DFT results

tungsten on the indium site near the interface of a-HfO2 on a-In3GaZn2O8, 6.6 Å into the a-In3GaZn2O8 from interface 1
functional: TASK
remark: one site in one model; shallow levels aren't counted
lowest-formation-energy charge state across the whole amorphous In3GaZn2O8 band gap: 3 e

O3 adsorbed on Ni(111)
functional: rev-vdW-DF2
remark: this method missed its lab check; a stray imaginary mode, so a lower structure may lie near; some starts fell apart, so it may be short-lived
adsorption energy, with more negative values meaning stronger binding: -2.95 eV
energy of formation from H2O(g) and H2(g): 5.64 eV